interstitial O near the a-SiO$_{2}$/a-InGaZnO$_{4}$ interface, 1.6 Å inside a-SiO$_{2}$ from interface 2, coordinated by 2 O (q = +2) or 2 Si (q = -2)
functional: DFT-r2SCAN
remark: one site in one model; shallow levels aren't counted; the defect moves or rebonds away from this site
equilibrium trap charge state with E$_{F}$ at E$_{v}$ of a-InGaZnO$_{4}$: 0.00 e
most stable charge state when E$_{F}$ lies at the CBM of a-InGaZnO$_{4}$: -2 e